Computed values

O-vacancy defect near the Hf0.5Zr0.5O2(100) (orthorhombic)/Al2O3 (amorphous) interface, 3.3 Å into the orthorhombic Hf0.5Zr0.5O2 from interface 1, at a site bonded to 1 Hf + 2 Zr by HSE06 (remark: one site in one model; a metastable level; this method missed its lab check) -> frozen-geometry -1 → -2 transition level above the valence-band top of orthorhombic Hf0.5Zr0.5O2 5.88 eV, Franck-Condon relaxation energy in charge state -2 after the vertical transition from -1 0.75 eV, frozen-geometry -2 → -1 transition level above the valence-band top of orthorhombic Hf0.5Zr0.5O2 4.32 eV, Franck-Condon relaxation energy in charge state -1 after the vertical transition from -2 0.82 eV, mass-weighted atomic displacement on charge capture or emission, ΔQ (-1/-2) 3.9 amu^½ Å
a-Ga-Zn-O (cation ratio Ga:Zn = 2:1), O atom (bonded to 2 Ga and 1 Zn; 2.48 Å from the defect) at an O vacancy holding two H (charge +2; as one H on metal and a hydroxyl; the missing O was bonded to 2 Ga and 1 Zn; nearest metals Ga at 1.7 Å, Zn at 2.0 Å, Ga at 2.5 Å, Zn at 2.9 Å and Ga at 3.1 Å) by LAK on r2SCAN geometries (remark: such values missed their lab check; a learned potential made the glass; includes a lasting rearrangement of the glass) -> C_Q (e²qQ/h) of ¹⁷O 5.26 MHz
HfZrO4 [Pc], Si on Hf's site next to Sr on Hf's site, polar orthorhombic phase, Hf and Zr in alternate (001) planes, charge -2, C1 symmetry, local vibrational mode: the 2nd highest of 3 by RPBE at r2SCAN's lattice (remark: its lab check passed, but had no case like this) -> harmonic vibrational frequency 810 cm-1
hydroxylated m-ZrO2(001) at a bridging OH coverage of 7.5 nm⁻², C atom (in C4H10AlO; bonded to 3 H and C; one of 2 alike) of the adsorbed product of the step O-H* + AlMe2(OiPr) → O-AlMe(OiPr)* + CH4, coverage 0.93 per nm² by HSE06 ΔSCF on r2SCAN+rVV10 geometries (remark: its lab check passed, but had no case like this; the product may have lower forms) -> EB(C 1s) (adsorbate-free surface E_vac = 0, calibrated to one experimental line) 289.44 eV
hydroxylated m-HfO2(001) at a bridging OH coverage of 7.6 nm⁻², surface Hf atom (bonded to 6 O, and to Cl of the adsorbate; 1.1 Å below the adsorbate-free surface's top heavy atom) beside the adsorbed product of the step O-H* + O-HfCl3* → (O)2HfCl2* + HCl (earlier: HfCl4 binds at O-H and loses Cl as HCl), coverage 0.95 per nm² by PBEsol ΔSCF on r2SCAN+rVV10 geometries (remark: its lab check passed, but had no case like this; its calibration, in a metal, may not carry over; the product may have lower forms; less sure for a transition metal in a compound) -> EB(Hf 4f7/2) (adsorbate-free surface E_vac = 0, calibrated to one experimental line) 21.42 eV
CoCl2 + H2O2 → Co(OOH)Cl + HCl (gas-phase protonolysis) by PW6B95-D3(BJ)//ωB97X-D3(BJ) (remark: the same calculation in ωB97M-V missed its lab check on transition metals' reaction enthalpies) -> ΔHr(T = 298 K) 49.1 kJ/mol
Cu(CH3NC(CH3)NCH2) adsorbed on Al/Cu-terminated η2-CuAl(001) (axes b < c < a) by r2SCAN+rVV10//rev-vdW-DF2 (remark: the same calculation in rev-vdW-DF2 missed its lab check) -> reaction energy to form it from solid copper and gaseous CH4, NH3 and H2 3.85 eV
anatase TiO2(101) with a fluorinated surface of 5.2 terminal and 5.2 bridging F per nm², etch step *TiF + HF(g) → *TiF-F + H (on 1 O), where F is shared with Ti (HF splitting its H-F bond), at a site with one Ti that starts bonded to O at 1.86, O at 1.93, O at 1.93, O at 1.96, O at 2.00 and F at 1.98 Å, 1.16 nm² cell by r2SCAN+rVV10 -> Ti-F distance at the transition state (a bond that the reaction forms) 2.05 Å, scissile F–H bond length in the transition structure 1.18 Å, transition-state imaginary frequency ν‡ (lower limit) 368 cm-1
(101)-oriented alpha-cristobalite SiO2 with 4.9 Q3 Si-OH surface sites per nm², band of the torsion of OH bonded to Si (mixed with the C-O stretch of O bonded to Al and C; the lower in wavenumber of 2 such; one mode per cell) at the reacting site after the step O-SiMe3* + AlMe2(OiPr) → O-AlMe(OiPr)* + SiMe4 (earlier: SiMe3(NMe2) binds at O-H and loses NMe2 as HNMe2), 1.6 nm² cell by r2SCAN+rVV10 (remark: such values missed their lab check in r2SCAN+rVV10; the product may have lower forms) -> harmonic frequency 956 cm-1
ordered Mg0.25Zn0.75Se [P-43m, #215], Pt(Mg) defect, an ordered alloy by HSE06 -> minimum Pt–Se interatomic distance in charge state -2 2.41 Å, off-center displacement of Pt (charge state -2) 0.69 Å
SiH3CH3(ads) → SiH2CH3(ads) + H(ads) on C54 TiSi2(111) (Si termination, N(CH3)2 precoverage 3.7 nm⁻²), 1.36 nm² cell by harmonic transition-state theory on RPBE//rev-vdW-DF2 (remark: the barrier may be too high, as the path starts above the reactants' lowest state; the layer rearranges into a higher form than its reference, and a lower one may exist; the reactant is unbound in this method, so this means little) -> log10 of the rate constant of the forward reaction in s⁻¹ at 200 °C -1.7, log10 of the rate constant of the forward reaction in s⁻¹ at 300 °C 0.5, log10 of the rate constant of the forward reaction in s⁻¹ at 400 °C 2.0
the reaction C2H4* → 2 CH2* on Co/Si-terminated CoSi2(110) by harmonic transition-state theory on optB88-vdW//rev-vdW-DF2 (remark: the same calculation in rev-vdW-DF2 missed its lab check on barriers) -> log10 of the rate constant of the forward reaction in s⁻¹ at 200 °C -1.4, log10 of the rate constant of the forward reaction in s⁻¹ at 300 °C 1.2, log10 of the rate constant of the forward reaction in s⁻¹ at 400 °C 3.0, log10(k_rev/s⁻¹) at 300 °C, per site at unit coverages -0.6, log10 γ at 300 °C, γ = reaction probability per gas-surface collision -3.4
AlN [P6_3mc, #186], brittle cleavage along a (10-10) sheet of Cd solutes occupying Al lattice sites, wurtzite structure, 1.62 Cd per nm² or 1 per 4 primitive cells of the plane, neutral cell, cut between atomic planes 1.79 Å apart, with Al and N outermost on both sides, with Cd on the relaxed surface after cleaving by r2SCAN (remark: may depend on the slab's thickness; may be a surface state) -> ionization energy from the highest occupied level of the Cd-containing surface 5.25 eV
β-Ga2O3, Gd(Ga) defect, octahedral Ga site, neutral, 1e20 defects/cm³, averaged over directions by HSE06 (partly with r2SCAN force constants) + T-matrix and Boltzmann transport (remark: the same calculation in r2SCAN missed its lab check) -> lattice thermal conductivity at room temperature with a boundary scattering length of 20 nm 4.88 W/m·K, lattice thermal conductivity at room temperature with a boundary scattering length of 100 nm 7.10 W/m·K, lattice thermal conductivity at room temperature with a boundary scattering length of 1000 nm 10.0 W/m·K
Cl diffusion along the coincidence interface of Mo(110) with N-terminated WC-type TaN(0001), matched at 15:14 surface cells, rotated by 0.4°, TaN strained by 1.4% and -0.7% by RPBE (remark: the same calculation in r2SCAN missed its lab check; an idealized interface) -> segregation energy, E_seg, with respect to the most stable bulk site in Mo (negative for attraction) -1.34 eV
bilayer of GaSe-type Ga2SeTe (Se-Ga-Ga-Te from the bottom) on GaSe-type Ga2SeTe (Te-Ga-Ga-Se from the bottom) sliding from AbbA BaaB to AbbA CbbC stacking, sites lettered from the bottom, anions in capitals by optB86b-vdW (remark: not checked against measurements; sensitive to the choice of valence shells) -> interlayer binding energy (in AbbA CbbC stacking) 18.98 meV/Å², sliding barrier out of AbbA CbbC stacking 26.29 meV per unit cell, sliding barrier per area (out of AbbA CbbC stacking) 1.961 meV/Å², activation energy for interlayer sliding from AbbA BaaB stacking 12.94 meV per unit cell, peak interlayer shear stress (out of AbbA CbbC stacking) 416 MPa
Si_W–V_S complex in free-standing monolayer 2H-WS2 by HSE06 (remark: such sites, shapes and spins missed their lab check) -> net spin magnetic moment (q = +1) 1 Bohr magnetons, dNN(Si–S), q = +1 2.20 Å, q_Bader(Si), charge state +1 2.21 e, net spin magnetic moment (q = 0) 0.0 Bohr magnetons, dNN(Si–S), q = 0 2.22 Å, q_Bader(Si), charge state 0 2.26 e
4H-SiC(11-20):H surface, reaction SiH2Cl2(g) + H* → SiH2Cl* + HCl(g) (exchange with a surface group; the molecule's Si atom gives one of its own H atoms to the leaving group, and takes the surface's) at a surface Si atom, 1.07 nm² cell by r2SCAN+rVV10 -> length of the new Si-Si bond in the product 2.37 Å, length of the new silicon–hydrogen bond in the reaction product 1.48 Å
the reaction NH3* + O* → NH2* + OH* on Pt(111) by optB88-vdW//rev-vdW-DF2 (remark: the same calculation in rev-vdW-DF2 missed its lab check; the saddle is mainly another motion than the bond's breaking) -> activation barrier with respect to the separately adsorbed reactants 1.83 eV
silicon nitride wet-etch step in which aqueous H3O⁺ breaks the Si-N bond of the model cluster Si(NH2)3-NH2 by acid hydrolysis, 6 further explicit waters, etchant at 1 mol/L, associative path by r2SCAN-D4/SMD//B3LYP-D4 (remark: this method missed its lab check) -> Gibbs free energy of the reactant complex relative to the separated reactants at 25 °C -28.2 kJ/mol, free energy of the Si–O bond-forming transition state TS1 relative to the isolated reactants at 25 °C -10.7 kJ/mol, Gibbs free energy at 25 °C of adduct intermediate Int1 referenced to the infinitely separated reactants -37.5 kJ/mol, Gibbs free energy of the second intermediate (adduct) relative to the separated reactants at 25 °C -31.4 kJ/mol, Gibbs energy ΔG at 25 °C of the third intermediate (an adduct) referenced to infinitely separated reactants -96.4 kJ/mol, Gibbs free energy of the fourth transition state (Si-N bond cleavage) relative to the separated reactants at 25 °C -57.1 kJ/mol
diamond-cubic Ge, V(Ge)–H(i) center, in its lowest form at each charge by HSE06 (remark: the spin is unsure) -> trace of the relaxation volume tensor for q = -1, EF at the VBM -9.0 Å³, defect relaxation volume in charge state -1 at EF = E_CBM -17.2 Å³, dE_f/dε_∥ ((001) biaxial strain, tension positive, charge state -1, EF = E_VBM) 53 meV/%, strain derivative of the defect formation energy for uniaxial stress along [110] (tensile strain positive), charge state -1, EF at the VBM, minimum over defect orientations -2 meV/%, maximum strain derivative of the defect formation energy over orientations, uniaxial tension along [110], charge state -1, Fermi level at the VBM 54 meV/%
the second intermediate in the aqueous cleavage of the Si-N bond of SiH(OH)2-NHSiH3 (a cluster model of silicon nitride) by F⁻ with NH4⁺, 3 further explicit waters, etchant at 1 mol/L, its parts already together, associative path; at this point: adduct by B3LYP-D4/C-PCM -> Si–N distance to the leaving group 2.057 Å, interatomic distance between Si and F in the new bond 1.700 Å, new bond–leaving group bond angle 177 deg
bare TiN(100) surface, Si atom (in SiH3; bonded to 3 H, and to 2 Ti of the surface) of the adsorbed product of the step SiH3(NiPr2) → SiH3* + NiPr2*, coverage 0.86 per nm² by RPBE ΔSCF on r2SCAN+rVV10 geometries (remark: not checked against measurements; the product may have lower forms) -> ΔBE(Si 2p3/2) vs. Si bonded to 3 H and N in SiH3(NiPr2)(g) (adsorbate-free surface work function added) -3.87 eV
gaseous GeF3I, name: trifluoroiodogermane by binary-encounter-Bethe (BEB) theory on G0W0 levels//ωB97X-D3(BJ) (remark: not checked against measurements) -> electron energy E_max at peak ionization cross section 84 eV